Calculated properties

Within r2SCAN meta-GGA, Ba5Ta4O15 (P-3m1) is found to have an ε_elec from r2SCAN of 4.39.

The (010) surface of Sc2GaAs (Cmcm) was studied in RPBE, where its DFT-RPBE adsorption energy E_ads of H equals 0.85 eV.

Within r2SCAN meta-GGA, LiScSiO4(010) surface (Pnma) (remark: may be polar) is found to have a surface energy σ of 1.53 J/m².

Within HSEsol, AgPb7Al16Te32 (I422) is found to have a ρ_calc of 5.85 g/cm³ and a decomposition energy (negative if stable) of 37 meV/atom.